DFT results

Mn$_{2}$CoSn [#216] by r2SCAN meta-GGA -> average DOS within approximately ±0.4 eV of the Fermi level 0.786 states/eV per atom, spin polarization ratio near the Fermi energy -58.05 %, largest single-site spin moment (m$_{max}$) 3.423 Bohr magnetons
FeCo2AlC [P2/m], Mn substituting for Fe, 1 in 6 by HSE06 hybrid DFT -> average DOS within approximately ±0.4 eV of the Fermi level 0.114 states/eV per atom, spin polarization ratio near the Fermi energy 53.06 %, net spin magnetic moment per cell 31 Bohr magnetons, largest single-site spin moment (m$_{max}$) 3.377 Bohr magnetons
Y$_{6}$C$_{2}$N [#12] by optPBE-vdW -> average DOS within approximately ±0.4 eV of the Fermi level 0.800 states/eV per atom
Heusler FeCo$_{2}$Ge, magnesium-on-cobalt substitution (Mg$_\text{Co}$), with 25% magnesium by HSE06 hybrid DFT -> average DOS within approximately ±0.4 eV of the Fermi level 0.280 states/eV per atom, spin polarization ratio near the Fermi energy -25.27 %, net spin magnetic moment per cell 10.34 Bohr magnetons, largest single-site spin moment (m$_{max}$) 3.083 Bohr magnetons
Ni$_{3}$Sb [#139], neutral missing antimony atom (v$_\text{Sb}$), 32 atoms/cell by DFT-LDA -> average DOS within approximately ±0.4 eV of the Fermi level 1.218 states/eV per atom
Pd$_{3}$Bi$_{2}$S$_{2}$ [#199], tin-on-bismuth substitution (Sn$_\text{Bi}$), on 1 of 8 sublattice sites by DFT (PBEsol) -> average DOS within approximately ±0.4 eV of the Fermi level 0.291 states/eV per atom
V$_{3}$WRu$_{2}$ [#65] by DFT-LDA -> average DOS within approximately ±0.4 eV of the Fermi level 1.009 states/eV per atom
FeAl6 [Cmcm] by HSE12 -> average DOS within approximately ±0.4 eV of the Fermi level 0.226 states/eV per atom